crystal; space group; system; functional; calculated energy band gap [eV]
SbNS2Cl6; Immm; at 2 GPa; HISS; 3.04
KSrRhH6; F-43m; biaxially strained by +3% in the (110) plane; hybrid DFT (HSE06); 4.25